Computed values

| Compound | System | Functional | Remark | Result |
|---|---|---|---|---|
| Mn substituting for Sc at the coincidence interface of Al3Sc(111) with O-terminated α-quartz SiO2(0001) | substituting on the most open Sc site, one solute atom per 0.87 nm², matched at 3:4 surface cells, rotated by 30°, SiO2 strained by 1.7% and 1.7% | r2SCAN meta-GGA | not checked against measurements; an idealized interface, with no sites tried inside the SiO2; the partner has distorted; a lower structure may exist | segregation energy from a substitutional site in bulk Al3Sc (negative if bound) -0.34 eV |
| Ru substituting for Al at the Σ5 (310)[001] symmetric tilt grain boundary in L12 Al3Sc | substituting for Al 1.9 Å from the boundary plane, one solute atom per 1.06 nm² | r2SCAN meta-GGA | not checked against measurements | segregation energy from a substitutional site in bulk Al3Sc (negative if bound) -0.43 eV |
| Al on the Sc site at the coincidence interface between Al3Sc(111) and Ta-terminated TaN(0001) in the WC structure | substituting for Sc 3.6 Å from the interface plane, one antisite atom per 0.87 nm², matched at 1:4 surface cells, rotated by 0°, TaN strained by -1.6% and -1.6% | r2SCAN meta-GGA | not checked against measurements; an idealized interface, with no sites tried inside the TaN | segregation energy from a substitutional site in bulk Al3Sc (negative if bound) -0.08 eV |
| S substituting for Sc at the coincidence interface of Al3Sc(111) with two sheets of graphene | substituting on the most compressed Sc site, one solute atom per 0.87 nm², matched at 3:16 surface cells, rotated by 30°, graphene strained by 1.8% and 1.8% | r2SCAN+rVV10 | not checked against measurements; an idealized interface, with no sites tried inside the graphene; the solute relaxes over 1 Å off that site | segregation energy from a substitutional site in bulk Al3Sc (negative if bound) -0.92 eV |
| Si-for-Sc substitution at the CSL interface of Al3Sc(111) and Ti-terminated TiN(111) | one solute atom per 0.87 nm², matched at 1:4 surface cells, rotated by 0°, TiN strained by -3.4% and -3.4% | DFT (PBEsol) | not checked against measurements; an idealized interface, with no sites tried inside the TiN | segregation energy from a substitutional site in bulk Al3Sc (negative if bound) (most stable site) -1.79 eV |
| Cl substituting for Sc at the coincidence interface of Al3Sc(111) with Ti(0001) | one solute atom per 0.87 nm², matched at 1:4 surface cells, rotated by 0°, Ti strained by -1.6% and -1.6% | DFT (PBEsol) | not checked against measurements; an idealized interface, with no sites tried inside the Ti | segregation energy from a substitutional site in bulk Al3Sc (negative if bound) (most stable site) -2.45 eV |
| Cl substituting for Al at the coincidence interface of Al3Sc(111) with Si-terminated 3C-SiC(111) | substituting for Al 2.9 Å from the interface plane, one solute atom per 1.16 nm², matched at 4:13 surface cells, rotated by 13.9°, SiC strained by 4.1% and 4.1% | r2SCAN meta-GGA | not checked against measurements; an idealized interface, with no sites tried inside the SiC | segregation energy from a substitutional site in bulk Al3Sc (negative if bound) -0.45 eV |
| S substituting for Al at the metastable form of the coincidence interface of Al3Sc(111) with N-terminated wurtzite AlN(000-1) | substituting on the most compressed Al site, one solute atom per 1.16 nm², matched at 4:13 surface cells, rotated by 13.9°, AlN strained by 3.2% and 3.2% | r2SCAN meta-GGA | not checked against measurements; an idealized interface, with no sites tried inside the AlN; the clean interface may be only metastable | segregation energy from a substitutional site in bulk Al3Sc (negative if bound) -1.02 eV |